r2SCAN+rVV10 run on Al28.1Hf9.9O62 glass (remark: a learned potential made the glass; this method failed its lab check; its conductivities tend to be low) finished: AF thermal conductivity at 600 K = 1.36 W m⁻¹ K⁻¹
r2SCAN+rVV10 run on SiN:H glass (42 at.% Si, 32 at.% N and 26 at.% H, ρ = 2.024 g/cm³) (remark: a learned potential made the glass; this method failed its lab check; its conductivities tend to be low) finished: AF thermal conductivity at 600 K = 0.751 W m⁻¹ K⁻¹
r2SCAN+rVV10 run on In34.7Zn6.6O58.7 glass (remark: a learned potential made the glass; this method failed its lab check; its conductivities tend to be low) finished: AF thermal conductivity at 100 K = 0.455 W m⁻¹ K⁻¹, AF thermal conductivity at 150 K = 0.592 W m⁻¹ K⁻¹, AF thermal conductivity at 200 K = 0.685 W m⁻¹ K⁻¹, AF thermal conductivity at 250 K = 0.748 W m⁻¹ K⁻¹, AF thermal conductivity at 400 K = 0.842 W m⁻¹ K⁻¹, AF thermal conductivity at 500 K = 0.869 W m⁻¹ K⁻¹
r2SCAN+rVV10 run on GeAsSe glass (atomic ratio Ge:As:Se = 34:26:40) (remark: a learned potential made the glass; this method failed its lab check; its conductivities tend to be low) finished: AF thermal conductivity at 100 K = 0.160 W m⁻¹ K⁻¹, AF thermal conductivity at 150 K = 0.172 W m⁻¹ K⁻¹, AF thermal conductivity at 200 K = 0.177 W m⁻¹ K⁻¹, AF thermal conductivity at 250 K = 0.179 W m⁻¹ K⁻¹, AF thermal conductivity at 400 K = 0.182 W m⁻¹ K⁻¹, AF thermal conductivity at 500 K = 0.183 W m⁻¹ K⁻¹